DFT results

We ran PBEsol + Landauer transport on Ti at the Σ17 (410)[001] symmetric tilt grain boundary in fcc Cu (substituting for Cu, 1.26 solute atoms per nm²) (remark: the same calculation in r2SCAN missed its lab check on pure metals' clean boundaries; what a magnetic solute adds depends strongly on the functional; the functionals differ on the solute's moment; may not be converged; its magnetic state is unsure) and found that its specific resistance added to the clean boundary's is 0.165 fΩ m², its specific resistance is 0.293 fΩ m², its mean electron reflection probability is 25.0 % and its Landauer conductance per area is 0.8538 ×10¹⁵ S/m².